First-principles data

r²SCAN on HSE06 geometries gives the point defect V_{N} in β-silicon nitride (charge +2, spin 1/2, on the N site with 3 Si at a mean 1.73 Å, about Cs symmetry, nucleus: Si with 3 N at 1.68 Å, 3.49 Å from the atom with the most spin) (remark: this charge is never the stable one) a Voronoi spin population of the atom of 0.203 electrons.

r²SCAN on HSE06 geometries predicts that a nearest-neighbor H_{i}–V_{Si} pair in silicon-I (charge 0, spin 1/2, about Cs symmetry, nucleus: Si with 3 Si at 2.34 Å, with the most spin) has a Voronoi spin population of the atom of 0.510 electrons.

DD-PBE0 on HSE06 geometries gives the point defect V_{In} in bixbyite indium oxide (space group Ia-3) (charge 0, spin 1/2, on the In site with 6 O at a mean 2.19 Å, about C2 symmetry, nucleus: In with 5 O at 2.05 to 2.21 Å, 3.16 Å from the atom with the most spin, mean of 2 alike) a Voronoi spin population of the atom of 0.000 electrons.

r²SCAN on HSE06 geometries predicts that P on Si's site in Si2N2O (space group Cmc21) (charge -2, spin 1/2, about C1 symmetry, nucleus: Si with 3 N at 1.63 to 1.78 Å and 1 O at 1.66 Å, 3.94 Å from the atom with the most spin) (remark: this charge is never the stable one) has a Voronoi spin population of the atom of 0.011 electrons.

r²SCAN on HSE06 geometries gives Al on C's site in C (space group Fd-3m) (charge +1, spin 1, about C3v symmetry, nucleus: C with 4 C at 1.50 to 1.56 Å, 1.5 Å from the atom with the most spin, mean of 6 alike) (remark: probably depends on the cell's size) a Voronoi spin population of the atom of 0.020 electrons.

HSE06 hybrid DFT predicts that a nearest-neighbor O_{i}–H_{i} pair in zinc-blende SiGe (space group F-43m) (an ordered alloy, charge 0, spin 1/2, about Cs symmetry, nucleus: Si with 4 Ge at 2.40 Å, 6.0 Å from the atom with the most spin, mean of 2 alike) (remark: this charge is never the stable one) has a Voronoi spin population of the atom of 0.016 electrons, a local s-channel spin population (PAW-sphere projection) of 0.002 electrons and a p-orbital spin population in the atom's PAW sphere of 0.006 electrons.

HSE06 hybrid DFT predicts that a nearest-neighbor H_{i}–La_{Hf} pair in monoclinic hafnium oxide (space group P21/c) (charge -1, spin 1/2, about C1 symmetry, nucleus: La with 7 O at 2.24 to 2.48 Å and 1 H at 2.83 Å, part of the defect, 3.51 Å from the atom with the most spin) (remark: this charge is never the stable one) has a Voronoi spin population of the atom of 0.003 electrons and a N_d↑ − N_d↓ in the atom's PAW sphere of 0.002 electrons.

DD-PBE0 on HSE06 geometries gives the point defect P_{Al} in w-aluminum nitride (charge -3, spin 1/2, about C1 symmetry, nucleus: P with 1 N at 1.81 Å and 3 Al at 2.43 to 2.55 Å, part of the defect and with the most spin) (remark: this charge is never the stable one) a Voronoi spin population of the atom of 0.518 electrons.

r²SCAN on HSE06 geometries predicts that a nearest-neighbor N_{i}–H_{i} pair in 4H-silicon carbide (4H polytype, charge +1, spin 1/2, about Cs symmetry, nucleus: Si with 1 N at 1.75 Å and 3 C at 1.84 to 1.88 Å, 1.75 Å from the atom with the most spin) has a Voronoi spin population of the atom of -0.002 electrons.

r²SCAN on HSE06 geometries predicts that a nearest-neighbor H_{i}–V_{O} pair in alpha-quartz silica (charge 0, spin 1/2, about C1 symmetry, nucleus: Si with 3 O at 1.62 to 1.64 Å, with the most spin) (remark: this charge is never the stable one) has a Voronoi spin population of the atom of 0.625 electrons.

r²SCAN on HSE06 geometries predicts that Cl on O's site in monoclinic ZrO2 (space group P21/c) (charge 0, spin 1/2, on the O site with 3 Zr at a mean 2.09 Å, about C1 symmetry, nucleus: Zr with 6 O at 2.10 to 2.27 Å and 1 Cl at 2.44 Å, with the most spin) has a Voronoi spin population of the atom of 0.346 electrons.

PBEsol on HSE06 geometries predicts that a vacancy of Ge in diamond-cubic Ge (space group Fd-3m) (at the measured lattice, charge -2, spin 1, about C3v symmetry, nucleus: Ge with 4 Ge at 2.45 to 2.51 Å, 2.51 Å from the atom with the most spin, mean of 6 alike) (remark: the ground state is unsure; probably depends on the cell's size; sensitive to the k-mesh) has a Voronoi spin population of the atom of 0.048 electrons.

HSE06 hybrid DFT gives the point defect V_{In} in zinc-blende indium phosphide (space group F-43m) (charge -1, spin 1, about C2v symmetry, nucleus: In with 4 P at 2.51 to 2.59 Å, 4.91 Å from the atom with the most spin, mean of 2 alike) (remark: a lower, rearranged state exists; the ground state is unsure) a Voronoi spin population of the atom of -0.001 electrons, a local s-channel spin population (PAW-sphere projection) of -0.001 electrons and a p-orbital spin population in the atom's PAW sphere of -0.001 electrons.

r²SCAN on HSE06 geometries gives the point defect C_{i} in alpha-alumina (space group R-3c) (charge +3, spin 1/2, about C1 symmetry, nucleus: C with 3 O at 1.36 to 1.38 Å and 1 Al at 2.24 Å, part of the defect and with the most spin) (remark: a lower, rearranged state exists) a Voronoi spin population of the atom of 0.655 electrons.

r²SCAN on HSE06 geometries gives the point defect V_{Ga} in zinc-blende gallium arsenide (charge 0, spin 3/2, about C3v symmetry, nucleus: As with 3 Ga at 2.45 to 2.46 Å, 3.85 Å from the atom with the most spin, mean of 3 alike) a Voronoi spin population of the atom of 0.363 electrons.

HSE06 hybrid DFT predicts that a nearest-neighbor F_{i}–Al_{Ga} pair in InGaZnO4 (IGZO) (space group P2/m) (Ga and Zn ordered in rows, charge 0, spin 1/2, about C1 symmetry, nucleus: F with 1 Al at 1.78 Å and 2 Zn at 1.97 to 2.13 Å, part of the defect, 2.18 Å from the atom with the most spin) has a Voronoi spin population of the atom of 0.041 electrons, a local s-channel spin population (PAW-sphere projection) of 0.001 electrons and a p-orbital spin population in the atom's PAW sphere of 0.040 electrons.

DD-PBE0 on HSE06 geometries gives a nearest-neighbor H_{i}–N_{O} pair in hafnon (hafnium silicate) (charge -1, spin 1/2, about C1 symmetry, nucleus: Hf with 8 O at 2.18 to 2.31 Å, with the most spin) (remark: this charge is never the stable one) a Voronoi spin population of the atom of 0.655 electrons.

PBEsol on HSE06 geometries predicts that a nearest-neighbor V_{O}–V_{O} pair in HfZrO4 (HZO) (space group Pc) (polar orthorhombic phase, Hf and Zr in alternate (001) planes, charge -1, spin 1/2, on the O site with 2 Hf and 2 Zr at a mean 2.19 Å and the O site with 2 Hf and 2 Zr at a mean 2.19 Å, about C1 symmetry, nucleus: Zr with 6 O at 2.09 to 2.33 Å, 3.44 Å from the atom with the most spin) (remark: this charge is never the stable one) has a Voronoi spin population of the atom of 0.081 electrons.